Computed values

* adsorbed XeF₂ on CH₃-terminated amorphous SiO₂, with 4.1 CH₃ per nm² bonded to surface Si, molecular adsorption, coverage 0.69 nm⁻²: r²SCAN+rVV10 (remark: one small patch, and a learned potential made the glass; at best metastable, as a reacted form is lower in r2SCAN+rVV10) shortest non-bonded adsorbate Xe to surface O distance 3.19 Å, largest change in d(Xe–F) from the free to the adsorbed molecule 0.016 Å
* GaN (P63mc) with Se on 2.78% of the N sites (1.2×10²¹ cm⁻³), periodic array of neutral dopants, at the undoped r2SCAN lattice, no spin-orbit coupling: HSE06 on r²SCAN geometries (remark: not checked against measurements) number of conduction-band electrons per donor 1, calculated E_g (undoped host) 3.199 eV
* gaseous N,N'-diisopropylformamidine (HiPr-fmd), N atom (bonded to 2 C), isolated molecule: r²SCAN on r²SCAN+rVV10 geometries Bader atomic charge q(N) in the electronic ground state -1.29 e, Bader charge of N with the core hole (hole charge included) -1.16 e
* Si in Fd-3m, in compression along [111], other stresses relaxed: r2SCAN meta-GGA Si–Si distance for the most elongated neighbor pair under 20% compressive strain 2.335 Å, Si–Si distance for the most elongated neighbor pair under 21% compressive strain 2.339 Å, Si–Si distance for the most elongated neighbor pair under 22% compressive strain 2.344 Å
* amorphous InGaZnO₄ with 6.9 OH groups/nm², O atom (in H3OSi; bonded to H and Si; accepting an H bond from O, donating an H bond to O) of the adsorbed product of the step O-SiH3* + H2O → O-SiH2(OH)* + H2 (earlier: SiH3(NiPr2) binds at O-H and loses NiPr2 as HNiPr2), coverage = 0.86/nm2: HSE06 ΔSCF on r²SCAN+rVV10 geometries (remark: its lab check passed, but had no case like this; one small patch, and a learned potential made the glass; the surface is metastable, as it has a lower form; the product may have lower forms) O 1s core ionization energy (relative to the vacuum level of the surface with no adsorbate, calibrated using one experimental peak) 536.54 eV, binding energy offset of the oxygen 1s photoemission peak from the substrate's own peak 2.00 eV
* (111) slab in vacuum with 3 cation layers cut from bulk rhombohedral HfO₂ (space group R3), orientation given for a 5.1 × 5.1 × 5.1 Å bulk cell, uncapped, face labels follow the film's initial, as-cut polarization: HSE06 on r²SCAN+rVV10 geometries (remark: not checked against measurements; the film left that phase as it relaxed, and what it became depends on the search) surface excess energy per unit area relative to the parent crystal, averaged over both sides 1.019 J m-2, relative energy ΔE referenced to monoclinic P21/c bulk 678.0 meV per cation, vacuum level of the positively polarized surface relative to the negatively polarized surface 0.00 eV
* amorphous Al2O3 with 7.2 OH per nm², reaction Ru(cymene)(chd) → Ru(cymene)* + chd (Ru(cymene)(chd) = (1,3-cyclohexadiene)(p-cymene)ruthenium), 1.11 nm² cell: r²SCAN+rVV10 (remark: crowded by its periodic images; one patch of a glass that a learned potential made; the saddle may be that of another motion; the slab has a lower form) Ru–O separation at the saddle point for the bond that forms 2.78 Å, Ru-C interatomic distance at the TS geometry (min. of 4 bonds broken in the reaction) 2.08 Å, longest ruthenium–carbon distance in the transition state among the 4 such bonds broken in the reaction 3.24 Å, lower bound on the imaginary frequency along the reaction coordinate at the transition state 71 1/cm
* N at the coincidence interface of Rh(111) with N-terminated TiN(111), one solute atom per 1.00 nm², matched at 16:13 surface cells, rotated by 13.9°, TiN strained by -0.4% and -0.4%: DFT (PBEsol) (remark: the same calculation in r2SCAN missed its lab check; an idealized interface, with no sites tried inside the TiN) ΔW_sep per solute atom (Rice-Wang), solute on the Rh fracture surface, negative for embrittlement -1.99 eV
* reaction Rh(CH2CHCH2)3(g) + 9 (CH3)2NNH2(g) → Rh(s) + 9 CH3NCH2(g) + 9 HCN(g) + 33/2 H2(g): CCSD(T) with measured sublimation enthalpies 298 K reaction enthalpy 9.48 eV
* aqueous-phase Ga–O bond scission via O-attack of NH₂OH on the Ga₂O₃ model cluster Ga(OH)₂(H₂O)-OGa(OH)₂(H₂O), microsolvated by 3 extra waters, 1 mol/L etchant, metal binds the entering ligand first: ωB97M-V/SMD//B3LYP-D4 (remark: this method missed its lab check; includes the metal's uptake of water; the metal may hold too few waters; forms with a further bridge, which can be much lower, were left out) electronic energy of the entrance-channel complex relative to the separated-reactant asymptote -91.2 kJ mol⁻¹, ΔE_elec of TS1 (Ga–O formation, H transfer) vs. separated reactants -50.5 kJ mol⁻¹, ΔE_el(INT1, bond intact, new non-aqua ligand on the metal) vs. separated reactants -75.5 kJ mol⁻¹, second-step (2 H transfers) transition-state electronic energy relative to the reactants at infinite separation -52.6 kJ mol⁻¹, ΔE_elec (separated reactants → Int2, bond intact, new metal-bound group other than H2O) -98.6 kJ mol⁻¹, electronic energy of TS3 (Ga-O bond cleavage) relative to the separated reactants -67.1 kJ mol⁻¹
* ZnEt2 adsorbed on Si0.5Ge0.5(100)-(2×1), with one H on each dimer atom, coverage 0.82 per nm², reacted: split into ZnC2H5 (on Ge) and C2H5 (on Si), 1 Zn-C bond opened: RPBE-D3//r²SCAN+rVV10 (remark: not checked against measurements; one random arrangement of the alloy; other products may be lower) E_ads for reactive adsorption from the gas phase (negative if exothermic) -0.94 eV
* SiH₂I_ads → SiH₂_ads + I_ads on silicon-terminated NbSi₂(101̄2): rev-vdW-DF2 (remark: this method missed its lab check; a bond is so stretched that an adsorbate may be little more than its pieces; the saddle has no imaginary mode on a rigid slab) energy barrier for the surface reaction from the adsorbed initial state 0.00 eV